Calculated properties

r2SCAN predicts that a Zn atom (bonded to 4 O; 2.72 Å from the defect) at an O vacancy holding two H (charge 0; as two H on metals; the missing O was bonded to 2 In and 2 Zn; nearest metals Zn at 1.9 Å, In at 2.2 Å, In at 2.5 Å, Zn at 2.7 Å and Zn at 3.6 Å) in amorphous InZnO_x (In/Zn = 1/5) (remark: such values missed their lab check; a learned potential made the glass) has an electric quadrupole interaction constant C_Q(⁶⁷Zn) of -19.7 MHz and an EFG tensor asymmetry of 0.84. LAK on r2SCAN geometries gives a Zn atom (bonded to 4 O; 3.90 Å from the defect) (the higher in coupling of 2 such) at an O vacancy holding one H (charge -1; as H on metal; the missing O was bonded to 2 In, 1 Ga and 1 Zn; nearest metals In at 1.8 Å, Zn at 1.9 Å, Ga at 2.3 Å, In at 2.6 Å and Zn at 3.0 Å) in glassy InGaZnO₄ (remark: such values missed their lab check; a learned potential made the glass; it may ionize in a larger cell; metals trap two of the electrons, and in HSE06 such forms are almost never as stable as charge +1) an electric quadrupole interaction constant C_Q(⁶⁷Zn) of 23.5 MHz.